Q: What does SCAN give for lithium indate (I41/amd, #141) (+2.4% biaxial strain in the (001) plane)?
A: The electron effective mass is 0.32 mₑ.

Q: What does DFT (PBEsol) give for AlGaBN3 (P3m1, #156) (at 6 GPa)?
A: The electron effective mass is 0.39 mₑ.

Task: estimate the DFT (PBEsol) result for Ga4AlP5 (I-4).
Answer: electron effective mass 0.32 mₑ

Q: What does DFT (PBE) give for YTaO4 (P-4m2) (remark: doubtful)?
A: The electron effective mass is 0.70 mₑ.

Task: estimate the r2SCAN meta-GGA result for lutetium orthoniobate (P21, #4).
Answer: electron effective mass 2.06 mₑ

Q: What does DFT (PBE) give for RbO4Cl (F-43m, #216) (+2.4% biaxial strain in the (001) plane, other dimensions held)?
A: The electron effective mass is 0.60 mₑ.

Task: estimate the DFT (PBE) result for ScGa2AlO6 (R3) (+2.4% shear strain between [11-20] and [1-100]).
Answer: electron effective mass 0.36 mₑ

Task: estimate the PBE+D3(BJ) result for ordered Hf0.75Zr0.25S1.25Se0.75 (Cm, #8) (+1% biaxial strain in the (100) plane).
Answer: electron effective mass 0.54 mₑ

Task: estimate the DFT (PBEsol) result for ilmenite-type MgGeO3 (R-3).
Answer: electron effective mass 0.33 mₑ

Q: What does DFT-LDA give for ordered PbHf0.5Ti0.5O3 (P4/mmm, #123) (remark: doubtful)?
A: The electron effective mass is 0.73 mₑ.

Task: estimate the r2SCAN meta-GGA result for an atomically thin sheet of ordered W0.5Mo0.5Te2 (+0.8% biaxial strain in its plane).
Answer: electron effective mass 0.37 mₑ

Q: What does r2SCAN meta-GGA give for CdZnSe2 (P3m1)?
A: The electron effective mass is 0.11 mₑ.

Task: estimate the revPBE result for a sheet of In5GaTe2Se4 (+1.5% biaxial strain in its plane).
Answer: electron effective mass 0.18 mₑ

Task: estimate the DFT (PBE) result for ordered Ga0.5Sc0.5N (Pmc21, #26).
Answer: electron effective mass 0.32 mₑ

Task: estimate the DFT (PBEsol) result for B2Al2N3P (Pm, #6).
Answer: electron effective mass 0.45 mₑ

Q: What does DFT (PBEsol) give for ordered GeS0.25Se0.5Te0.25 (Pm, #6) (+3% uniaxial strain along [001])?
A: The electron effective mass is 0.25 mₑ.

Task: estimate the DFT (PBE) result for ScKBr4 (Cmmm, #65) (+1.5% shear strain between [001] and [100]) (remark: doubtful).
Answer: electron effective mass 1.83 mₑ

Q: What does r2SCAN meta-GGA give for AlYLa2O6 (P4/mmm, #123)?
A: The electron effective mass is 0.74 mₑ.

Task: estimate the vdW-DF-C09 result for Sn3GeO8 (Immm) (+1.5% biaxial strain in the (100) plane, other dimensions held).
Answer: electron effective mass 0.15 mₑ

Q: What does DFT (PBEsol) give for HAlO2 (Pnma, #62) (on the lattice of HGaO2)?
A: The electron effective mass is 0.36 mₑ.

Task: estimate the DFT (PBEsol) result for ordered Y3Sc0.5In0.5N4 (P2/m, #10).
Answer: electron effective mass 0.21 mₑ

Task: estimate the DFT (PBE) result for Al5Y2BN8 (P3m1, #156).
Answer: electron effective mass 0.33 mₑ

Task: estimate the r2SCAN meta-GGA result for Ca3AsI3 (Pm-3m).
Answer: electron effective mass 0.38 mₑ

Q: What does DFT (PBEsol) give for GeSi11 (Pmm2) (remark: doubtful)?
A: The electron effective mass is 0.26 mₑ.

Q: What does DFT (PBE) give for HfMoO5 (Pm) (-1.5% uniaxial strain along [100]) (remark: doubtful)?
A: The electron effective mass is 1.03 mₑ.

Q: What does DFT (PBEsol) give for SnGeSiN4 (Pm) (-0.5% uniaxial strain along [100])?
A: The electron effective mass is 0.28 mₑ.

Q: What does PBE+D3(BJ) give for AlB5N6 (R32, #155) (-0.8% uniaxial strain along [11-20]) (remark: doubtful)?
A: The electron effective mass is 1.02 mₑ.

Task: estimate the GLLB-SC result for anti-Ruddlesden-Popper Ca4Sb2O (I4/mmm) (+0.8% biaxial strain in the (001) plane).
Answer: electron effective mass 0.26 mₑ

Q: What does mBJ give for ordered AlP0.5As0.5 (R3m, #160)?
A: The electron effective mass is 0.37 mₑ.

Q: What does DFT (PBE) give for Sn2CO6 (C222)?
A: The electron effective mass is 0.40 mₑ.

Task: estimate the GLLB-SC result for MgPbF4 (Pmn21) (remark: doubtful).
Answer: electron effective mass 1.48 mₑ

Task: estimate the RPBE result for AlSb (F-43m).
Answer: electron effective mass 0.36 mₑ
Measurements on AlSb (F-43m) find an electron mass of 0.3 m_e (mean value).